DFT results

Formula; Symmetry; Case; Theory; Remark; Result
Sn2Sb2Te5; P-3m1, No. 164; Bi_Sb defect, site fraction 1/8; HSE; -; "calculated maximum gap around the Fermi energy 0.557 eV; calculated E_LUMO − E_HOMO 0.557 eV"
Cd3Mg2S3Se2; R3m, No. 160; -; GGA-PBEsol; -; calculated E_g (direct) 0.923 eV
AgPtZrMg; F-43m, No. 216; (110) surface plane, slab thickness = 9.3 Å; HSE; doubtful: it includes the strain energy of another functional's geometry; surface energy per unit area 1.3 J m⁻²
AuLaSb; P63/mmc, No. 194; As_Sb defect, site fraction 1/12; r²SCAN; -; ΔE_sub 0.0 eV